Computed values

## Sr2In2O5, (100) film, slab thickness of about 14 Å, indexed in the ordered cell, Sr atoms nearest the surface replaced with Ca
HSE06 results
calculated smallest direct gap: 3.186 eV

## monoclinic K2H6CoP2O8 (C2/m, #12), neutral V_H defect (next to 1 O), 38 atoms/cell
AM05 results
net spin moment of the cell: 6.999 μB
largest spin moment on one atom: 2.863 μB

## tetragonal GdFe2B2 (I4/mmm, #139), (100) surface, t_film = 5.4 Å
r2SCAN results
density of states within about 0.2 eV of the Fermi level: 0.489 states/eV per atom
spin polarisation near the Fermi level: 7.22 %
largest spin moment on one atom: 7.004 μB

## orthorhombic CaV2O5 (Cmcm, #63)
PBEsol results
volume: 14.2 Å³ per atom

## orthorhombic NbNi2 (Cmcm, #63), (001) surface, t_film = 11.0 Å
r2SCAN results
work function: 4.63 eV

## rhombohedral Ti2RhC (R-3m, #166), neutral V_Rh defect, 28 atoms/cell
r²SCAN+SOC results
density of states within about 0.4 eV of the Fermi level: 0.625 states/eV per atom

## tetragonal Ti2Ag (I4/mmm, #139), (100) surface, t_film = 7.3 Å
HSEsol results
work function: 3.42 eV

## AsO2, sheet
r2SCAN results
lattice constant a: 5.287 Å
lattice constant b: 7.276 Å
height between the outermost atoms: 5.570 Å

## tetragonal RuRh5Pd2 (I4/mmm, #139), neutral V_Pd defect, 32 atoms/cell
optPBE-vdW results
density of states within about 0.4 eV of the Fermi level: 1.346 states/eV per atom

## hexagonal Mg3BN3 (P63/mmc, #194), Sb_B defect, site fraction 1/6
HSE06 results
calculated widest gap near the Fermi level: 1.888 eV
calculated gap between filled and empty levels: 1.888 eV

## Mo3TeSSe4 (Cm)
r²SCAN+D3(BJ) results
hole mass (harmonic mean over directions): 0.988 m_e
energy of mixing from Mo3S2Se4 and Mo3Te2Se4 in the Cm structure: 0.159 meV/atom

## HfSiO4 (I41/amd), Na substituting for Hf, 1 in 6
mBJ results
net spin moment of the cell: 3 μB
largest spin moment on one atom: 0.483 μB